tetragonal AgFeO₆Sr₂ in I4/m
functional: r2SCAN+U
maximum atomic magnetic moment μ_max: 3.16 μ_B
magnetization: 0.00 T
unsigned degree of spin polarisation at E_F: 0.0 %
lowest energy among non-FM spin configurations, referenced to FM: -33.7 meV per magnetic atom

tetragonal AgGa₂LiS₄ in I4̄
functional: r²SCAN
density ρ: 3.82 g/cm^3
signed distance to the hull of all other phases (positive above): -1 meV per atom
cohesive energy per atom: 3.64 eV atom⁻¹

α-sodium aluminum dioxide in R3̄m
functional: r²SCAN
shear modulus: 107 GPa
E: 260 GPa

cubic HOYb in F4̄3m
functional: r2SCAN+rVV10
computed band gap E_g: 0.77 eV

ThMo6As2S6 in R-3
functional: r²SCAN
formation enthalpy: -0.81 eV atom⁻¹

orthorhombic Al₅Cs₂F₁₇ in Cmmm
functional: r2SCAN+rVV10
formation enthalpy: -3.78 eV atom⁻¹

orthorhombic CsF₆FeMg in Imma
functional: r2SCAN+U
density ρ: 3.91 g/cm^3
signed distance to the hull of all other phases (positive above): -20 meV per atom

tetragonal Sr₂FeWO₆ (SFWO) in I4
functional: r2SCAN+U
computed band gap E_g: 0.74 eV